Simulation summary

At the r²SCAN level, BaPt2AuGe (space group P4mm) shows a density ρ of 12.47 g cm⁻³, a cohesion energy of 4.81 eV atom⁻¹ and a D(EF) of 0.57 per eV per atom.
According to r²SCAN, CaBi (space group P63/mmc) has a density ρ of 5.95 g cm⁻³, a cohesion energy of 3.12 eV atom⁻¹ and a D(EF) of 0.259 per eV per atom.
At the r²SCAN level, Al3VO7 (space group R3) shows a density ρ of 3.50 g cm⁻³ and a cohesion energy of 6.22 eV atom⁻¹.
According to r²SCAN+rVV10, SeO2 (space group P212121) has a density ρ of 4.26 g cm⁻³, an E_compound − E_competing phases of 24 meV/atom and a cohesion energy of 3.53 eV atom⁻¹. Experimentally, SeO2 (selenolite, P42/mbc) has a density of 4.162 g/cm³.
According to r²SCAN+rVV10, LiBiI4 (space group P2/c) has a density ρ of 5.37 g cm⁻³, an E_compound − E_competing phases of -10 meV/atom and a cohesion energy of 2.47 eV atom⁻¹.
At the r²SCAN level, CdSiSe2S (space group C2221) shows a density ρ of 4.12 g cm⁻³, an E_compound − E_competing phases of 28 meV/atom and a cohesion energy of 3.41 eV atom⁻¹.
At the HSE06 level, CaMgIn2 (space group Fm-3m) shows a density ρ of 4.77 g cm⁻³.
According to r²SCAN, TiCo2Zn (space group Fm-3m) has a density ρ of 7.86 g cm⁻³, an E_compound − E_competing phases of -33 meV/atom, a cohesion energy of 4.19 eV atom⁻¹ and a D(EF) of 0.44 per eV per atom.
At the r²SCAN level, LiTiNiIn (space group F-43m) shows a density ρ of 6.62 g cm⁻³, an E_compound − E_competing phases of 53 meV/atom and a cohesion energy of 3.69 eV atom⁻¹.
At the r²SCAN+rVV10 level, BaLa7Bi8 (space group Pmmm) shows a density ρ of 7.74 g cm⁻³, an E_compound − E_competing phases of 37 meV/atom, a cohesion energy of 4.51 eV atom⁻¹ and a D(EF) of 0.30 per eV per atom.
According to PBEsol, LiMgAgSn (space group F-43m) has a density ρ of 5.83 g cm⁻³ and a D(EF) of 0.18 per eV per atom.
According to PBE, TlSb (space group Fm-3m) has a density ρ of 8.74 g cm⁻³, an E_compound − E_competing phases of 208 meV/atom, a cohesion energy of 2.15 eV atom⁻¹ and a D(EF) of 0.70 per eV per atom.
At the r²SCAN+rVV10 level, CsVOF4 (space group P21/c) shows a density ρ of 3.93 g cm⁻³, an E_compound − E_competing phases of -70 meV/atom and a cohesion energy of 4.84 eV atom⁻¹.
According to r²SCAN+rVV10, Cs2TiGe3O9 (space group P63/m) has a density ρ of 4.85 g cm⁻³, an E_compound − E_competing phases of -22 meV/atom and a cohesion energy of 5.23 eV atom⁻¹.
At the r²SCAN+rVV10 level, ScGa2O3(OH)3 (space group Cm) shows a density ρ of 4.23 g cm⁻³, an E_compound − E_competing phases of 64 meV/atom and a cohesion energy of 4.94 eV atom⁻¹.
According to r²SCAN+rVV10, alpha-NaOH (space group Cmcm) has a density ρ of 2.17 g cm⁻³, an E_compound − E_competing phases of 12 meV/atom and a cohesion energy of 3.56 eV atom⁻¹. When it is measured, the density is 2.03 g/cm³ and the cohesive energy is 999.75 kJ/mol (enthalpy of atomisation at 298 K).
At the r²SCAN level, TiZnAl (space group Cmmm) shows a density ρ of 5.08 g cm⁻³, an E_compound − E_competing phases of 5 meV/atom, a cohesion energy of 3.63 eV atom⁻¹ and a D(EF) of 0.46 per eV per atom.
At the r²SCAN level, PdHgPb (space group F-43m) shows a density ρ of 12.02 g cm⁻³, an E_compound − E_competing phases of 31 meV/atom, a cohesion energy of 2.64 eV atom⁻¹ and a D(EF) of 0.36 per eV per atom.
According to r²SCAN+rVV10, NaHF2 (space group R-3m) has a density ρ of 2.26 g cm⁻³, an E_compound − E_competing phases of -28 meV/atom and a cohesion energy of 3.72 eV atom⁻¹. As measured, it has a density of 2.14 g/cm³.
At the r²SCAN+rVV10 level, LiBeP (space group P63mc) shows a density ρ of 2.17 g cm⁻³, an E_compound − E_competing phases of 39 meV/atom and a cohesion energy of 3.65 eV atom⁻¹. Measurements on LiBeP (anti-PbFCl type, P4/nmm) find a density of 1.98 g/cm³.
According to r²SCAN+U, Li3CrO4 (space group P2/c) has a density ρ of 3.45 g cm⁻³ and an E_compound − E_competing phases of 70 meV/atom.
According to r²SCAN+rVV10, α-AlF3 has a density ρ of 3.35 g cm⁻³, an E_compound − E_competing phases of -3839 meV/atom and a cohesion energy of 5.51 eV atom⁻¹. Experiment gives it a density of 3.1 g/cm³ (trigonal) and a cohesive energy of 5.35 eV per atom (heats of formation).
At the PBEsol level, CaMgCu2Ge2 (space group P4/nmm) shows a density ρ of 5.23 g cm⁻³ and a D(EF) of 0.42 per eV per atom.
At the PBEsol level, K3AuC14 (space group P2) shows a density ρ of 2.31 g cm⁻³ and a D(EF) of 0.22 per eV per atom.
According to r²SCAN, L12 LaTl3 (space group Pm-3m) has a density ρ of 10.86 g cm⁻³, an E_compound − E_competing phases of -65 meV/atom, a cohesion energy of 2.97 eV atom⁻¹ and a D(EF) of 0.54 per eV per atom.
According to r²SCAN, MgPt2Zn (space group P4/mmm) has a density ρ of 13.46 g cm⁻³, an E_compound − E_competing phases of 5 meV/atom, a cohesion energy of 4.41 eV atom⁻¹ and a D(EF) of 0.22 per eV per atom.
At the vdW-DF3-opt2 level, Cs5Ag2Cl4 (space group P4/mmm) shows a density ρ of 4.66 g cm⁻³, an E_compound − E_competing phases of 40 meV/atom and a D(EF) of 0.11 per eV per atom.
At the r²SCAN level, Lu4Se3S (space group Pm-3m) shows a density ρ of 9.41 g cm⁻³, an E_compound − E_competing phases of 59 meV/atom, a cohesion energy of 5.30 eV atom⁻¹ and a D(EF) of 0.45 per eV per atom.
At the r²SCAN level, Ru2Si (space group Pnma) shows a density ρ of 9.81 g cm⁻³, an E_compound − E_competing phases of 39 meV/atom, a cohesion energy of 6.15 eV atom⁻¹ and a D(EF) of 0.73 per eV per atom. Measurements on it find a density of 9.75 g/cm³ (orthorhombic).
According to r²SCAN+rVV10, Zr4C2NH (space group R-3m) has a density ρ of 6.66 g cm⁻³, an E_compound − E_competing phases of 83 meV/atom, a cohesion energy of 6.98 eV atom⁻¹ and a D(EF) of 0.41 per eV per atom.
According to r²SCAN+rVV10, DyOCl (space group R-3m) has a density ρ of 6.22 g cm⁻³ and an E_compound − E_competing phases of 12 meV/atom.
At the PBEsol level, BaCaGe4 (space group P6/mmm) shows a density ρ of 5.22 g cm⁻³ and a D(EF) of 0.44 per eV per atom.